{"compound": "cobalt monosilicide", "space_group": "P213, #198", "system": "freestanding (100) thin film (t = 1.75 nm), thickness: 32 atomic layers, termination on both faces: Co/Si cut 1.32 Å above the next Co/Si layer, temperature: 300 K, current direction: more conductive in-plane <100>", "method": "r²SCAN", "remark": "not checked against measurements; magnetic here, unlike the bulk, perhaps spuriously; functionals differ widely on its moments", "ballistic conductance per width [G₀/nm]": 4.20, "ballistic conductance per cross-sectional area [×10¹⁵ S/m²]": 0.185, "ratio to the bulk's ballistic conductance per area": 2.82, "ratio to the bulk's conductivity (at the same constant relaxation time)": 2.49, "share of the ballistic conductance in the majority spin channel [%]": 29}
{"compound": "elemental ruthenium", "space_group": "P63/mmc, #194", "system": "freestanding (11-20) thin film (t = 1.76 nm), thickness 13 ML, temperature 300 K, current direction [1-100]", "method": "r²SCAN", "remark": "not checked against measurements; magnetic here, unlike the bulk, perhaps spuriously; functionals differ widely on its moments", "ballistic conductance per width [G₀/nm]": 18.2, "ballistic conductance per cross-sectional area [×10¹⁵ S/m²]": 0.803, "ratio to the bulk's ballistic conductance per area": 0.571, "ratio to the bulk's conductivity (at the same constant relaxation time)": 0.268, "share of the ballistic conductance in the majority spin channel [%]": 53}
{"compound": "platinum monosilicide", "space_group": "Pnma, #62", "system": "freestanding (001) thin film (t = 0.6 nm), 8 atomic planes, Si termination top and bottom, bulk-truncated d12(Si–Pt) = 0.66 Å, 300 K, I ∥ [010]", "method": "RPBE on rescaled r²SCAN geometries", "remark": "not checked against measurements", "ballistic conductance per width (Fermi level shifted by -0.2 eV) [G₀/nm]": 7.64, "ballistic conductance per width (Fermi level shifted by -0.1 eV) [G₀/nm]": 6.83, "ballistic conductance per width (Fermi level shifted by +0.1 eV) [G₀/nm]": 6.58, "ballistic conductance per width (Fermi level shifted by +0.2 eV) [G₀/nm]": 6.28}
{"compound": "elemental tantalum", "space_group": "Im-3m, #229", "system": "freestanding (110) thin film (t = 0.47 nm), thickness 2 ML, temperature 300 K, current direction [001]", "method": "PBEsol on rescaled r²SCAN geometries", "remark": "not checked against measurements", "ballistic conductance per width (Fermi level shifted by -0.2 eV) [G₀/nm]": 13.3, "ballistic conductance per width (Fermi level shifted by -0.1 eV) [G₀/nm]": 13.9, "ballistic conductance per width (Fermi level shifted by +0.1 eV) [G₀/nm]": 12.8, "ballistic conductance per width (Fermi level shifted by +0.2 eV) [G₀/nm]": 11.4}
{"compound": "copper", "space_group": "Fm-3m, #225", "system": "freestanding (110) thin film (t = 0.76 nm), slab of 6 atomic layers, ordered H adlayer (5.5 atoms/nm²) on the top surface, 300 K, transport along [1-10]", "method": "r²SCAN", "remark": "not checked against measurements", "ballistic conductance per width [G₀/nm]": 7.10, "ballistic conductance per cross-sectional area [×10¹⁵ S/m²]": 0.726, "ratio to the bulk's ballistic conductance per area": 0.618, "ratio to the bulk's conductivity (at the same constant relaxation time)": 0.466, "ratio to the clean film's ballistic conductance (along the same crystal direction)": 0.546}
{"compound": "wolfram", "space_group": "Im-3m, #229", "system": "freestanding (110) thin film (t = 0.67 nm), slab of 3 atomic layers, ordered O adlayer (7 atoms/nm²) on the top surface, 300 K, transport along [001]", "method": "RPBE on rescaled r²SCAN geometries", "remark": "not checked against measurements", "ballistic conductance per width [G₀/nm]": 7.91, "ballistic conductance per cross-sectional area [×10¹⁵ S/m²]": 0.904, "ratio to the bulk's ballistic conductance per area": 1.00, "ratio to the bulk's conductivity (at the same constant relaxation time)": 0.621, "ratio to the clean film's ballistic conductance (along the same crystal direction)": 0.691}
{"compound": "Mo3Al", "space_group": "Pm-3n, #223", "system": "freestanding (100) thin film (t = 0.43 nm), thickness: 3 atomic layers, termination: Al/Mo on each face, T = 300 K, J ∥ more conductive in-plane <100> axis", "method": "PBEsol on rescaled r²SCAN geometries", "remark": "not checked against measurements; functionals differ widely on its moments", "ballistic conductance per width [G₀/nm]": 5.26, "ballistic conductance per cross-sectional area [×10¹⁵ S/m²]": 0.948, "ratio to the bulk's ballistic conductance per area": 1.70, "ratio to the bulk's conductivity (at the same constant relaxation time)": 1.30}
{"compound": "nickel monoaluminide", "space_group": "Pm-3m, #221", "system": "freestanding (111) thin film (t = 0.74 nm), conduction along [1-21] at 300 K, ordered array of 7.1 chlorine adatoms per nm² on the upper face of 9 atomic layers ending in aluminum on both sides", "method": "RPBE on rescaled r²SCAN geometries", "remark": "not checked against measurements", "ballistic conductance per width [G₀/nm]": 8.85, "ballistic conductance per cross-sectional area [×10¹⁵ S/m²]": 0.905, "ratio to the bulk's ballistic conductance per area": 0.892, "ratio to the bulk's conductivity (at the same constant relaxation time)": 0.789, "ratio to the clean film's ballistic conductance (along the same crystal direction)": 0.900}
{"compound": "CoSi2", "space_group": "Fm-3m", "system": "free-standing 0.71 nm thick (100) film, 5 atomic layers, both faces Si-terminated, with 7.1 Cl atoms/nm² adsorbed in an ordered layer on the top face, 300 K, current along [011]", "method": "PBEsol on rescaled r²SCAN geometries", "remark": "not checked against measurements", "ballistic conductance per width (Fermi level shifted by -0.2 eV) [G₀/nm]": 7.54, "ballistic conductance per width (Fermi level shifted by -0.1 eV) [G₀/nm]": 6.92, "ballistic conductance per width (Fermi level shifted by +0.1 eV) [G₀/nm]": 7.30, "ballistic conductance per width (Fermi level shifted by +0.2 eV) [G₀/nm]": 7.82}
{"compound": "titanium disilicide", "space_group": "Fddd, #70", "system": "freestanding (001) thin film (t = 0.64 nm), a < b < c setting, 3 atomic layers thick, ordered Cl adlayer on the top surface at 5.1 atoms/nm², T = 300 K, transport along [1-10]", "method": "RPBE on rescaled r²SCAN geometries", "remark": "not checked against measurements", "ballistic conductance per width (Fermi level shifted by -0.2 eV) [G₀/nm]": 3.28, "ballistic conductance per width (Fermi level shifted by -0.1 eV) [G₀/nm]": 4.09, "ballistic conductance per width (Fermi level shifted by +0.1 eV) [G₀/nm]": 5.02, "ballistic conductance per width (Fermi level shifted by +0.2 eV) [G₀/nm]": 5.31}
{"compound": "IrAl", "space_group": "Pm-3m, #221", "system": "freestanding (110) thin film (t = 1.06 nm), slab of 5 atomic layers, ordered O adlayer (7.9 atoms/nm²) on the top surface, 300 K, transport along [001]", "method": "PBEsol + non-self-consistent spin-orbit coupling on rescaled r²SCAN geometries", "remark": "not checked against measurements", "ballistic conductance per width [G₀/nm]": 9.94, "ballistic conductance per cross-sectional area [×10¹⁵ S/m²]": 0.728, "ratio to the bulk's ballistic conductance per area": 2.23, "ratio to the bulk's conductivity (at the same constant relaxation time)": 2.29, "ratio to the clean film's ballistic conductance (along the same crystal direction)": 0.977}
{"compound": "copper dialuminide", "space_group": "I4/mcm, #140", "system": "freestanding (110) thin film (t = 0.99 nm), atomic layers: 9, termination: Al on both faces, as-cut spacing to next Al layer: 1.35 Å, temperature: 300 K, transport direction: [001]", "method": "RPBE on rescaled r²SCAN geometries", "remark": "not checked against measurements", "ballistic conductance per width (Fermi level shifted by -0.2 eV) [G₀/nm]": 12.8, "ballistic conductance per width (Fermi level shifted by -0.1 eV) [G₀/nm]": 11.8, "ballistic conductance per width (Fermi level shifted by +0.1 eV) [G₀/nm]": 11.5, "ballistic conductance per width (Fermi level shifted by +0.2 eV) [G₀/nm]": 10.3}